Computed values

At the r²SCAN level, a Zn atom (bonded to 4 O; 3.15 Å from the defect) at interstitial H (charge +1; as a hydroxyl; nearest metals In at 2.7 Å, Zn at 2.8 Å, In at 2.8 Å, In at 3.1 Å and In at 3.1 Å) in melt-quenched amorphous InGaZnO4 (quench rate 270 K/ps) (remark: such values missed their lab check; a learned potential made the glass; includes a lasting rearrangement of the glass) shows a nuclear quadrupole coupling constant C_Q of ⁶⁷Zn of 16.5 MHz and an asymmetry parameter η of the electric field gradient tensor of 0.67.